Computed values

- disilicon tritelluride (R-3m): vdW-DF-cx net magnetic moment 0.0 μB per atom
- Rh6VO24P5 (Amm2): DFT-HSE06 theoretical band gap 2.4 eV
- Al3MnSb3Se (R3m): DFT-HSE06 birefringence at 248 nm on HSE06's bands 0.146, refractive index at 248 nm on HSE06's bands 2.56
- (100)-oriented Zn3Ni4Sc4Li3Sb7 surface (Imm2), nonmagnetic calculation: DFT-r2SCAN surface energy 0.7 J/m²